According to r2SCAN+rVV10, C₁₂H₈ClNO₅S (P1̄, No. 2) has a main component V_zz of the EFG tensor at N of -2.39 ×10²¹ V/m², a η of the EFG at N of 0.05, an absolute value of the nuclear quadrupole coupling constant of nitrogen of 1.18 MHz, a max. NQR freq. (N) of 0.903 MHz, a main component V_zz of the EFG tensor at S of 7.58 ×10²¹ V/m² and a η of the EFG at S of 0.07.
According to r²SCAN, YIrGa₃ (Pm3̄m, No. 221) has a Ga 4p PDOS per atom integrated over occupied states of 2.1 and an occupied Ga 4p band center relative to the Fermi level of -3.79 eV.
According to r²SCAN, TiFeCo₆ (P4/mmm, No. 123) has a plasma frequency ω_p of 4.34 eV, an rms Fermi velocity ⟨v_F²⟩^(1/2) of 3.71 ×10⁵ m/s, an interconnect figure of merit ρλ of 11.0 ×10⁻¹⁶ Ω m², a minimum plasma energy ħω_p of 4.11 eV, a max. plasma freq. of 4.77 eV and a ρλ product along the best axis of 8.38 ×10⁻¹⁶ Ω m².
According to r2SCAN + spin-orbit coupling, CsTlSbF₅ (Cmcm, No. 63) has an energy separation of the spin-split valence bands of 0.00 meV, a coefficient α of the SOC-induced valence-band spin splitting of 0.00 eV Å, a conduction band spin-splitting energy of 0.00 meV and a conduction band spin splitting parameter α_c of 0.00 eV Å.
According to r²SCAN, Zr₂Ta₃Rh (P6₃/mmc, No. 194) has a mean atoms-in-molecules (AIM) basin volume for Zr of 15.8 Å^3, a mean atoms-in-molecules (AIM) basin volume for Ta of 20.3 Å^3 and a mean atoms-in-molecules (AIM) basin volume for Rh of 23.2 Å^3.
According to r²SCAN, Y₂RhSb (Amm2, No. 38) has a real dielectric function ε_1(633 nm) of 6.6 and an imaginary dielectric function ε_2(633 nm) of 16.
At the r²SCAN level, Y₃Au₂Ga₄ (C2/m, No. 12) shows a real dielectric function ε_1(633 nm) of -2.9 and an imaginary dielectric function ε_2(633 nm) of 20.
At the r2SCAN+rVV10 level, Na₂LaBiS₄ (P2/m, No. 10) shows a volume of 24.3 Å³/atom.